Calculated properties

trigonal SnHf₂S₃Se₃ in P3m1 (+1.5% isotropic strain within the (0001) plane) was studied in rVV10, where its total energy per atom referenced to zero strain equals 4.565 meV atom⁻¹ and its mean in-plane stress (negative in compression) equals 1.940 GPa.

monoclinic GaAlPt₄Sc₆ in C2/m was studied in LAK, where its DOS near EF (about ±0.4 eV) equals 0.529 states/eV per atom.